Calculated properties

Task: estimate the r2SCAN result for tetragonal Y2CoIr4Si3 (P-4m2).
Answer: sizes of spin moments (with spin-orbit coupling, Co) 2.01 μB and net spin moment (with spin-orbit coupling) 2.00 μB per formula unit

Q: What does r2SCAN give for orthorhombic YAg2Sb2 (Cmcm)?
A: The colour CIELAB (L*) is 74, the colour CIELAB (a*) is 0.00, the colour CIELAB (b*) is -1 and the colour CIELAB (C*) is 1.

Q: What does r2SCAN give for monoclinic Ba4RhPd (P2_1/c)?
A: The magnetic moment is 0.1 μB per atom.

Q: What does r²SCAN+rVV10 give for Bi5S7 (C2/m)?
A: The states at the Fermi level per eV per atom of its element (Bi 6s) is 0.007, the states at the Fermi level per eV per atom of its element (Bi 6p) is 0.53 and the states at the Fermi level per eV per atom of its element (S 3p) is 0.075.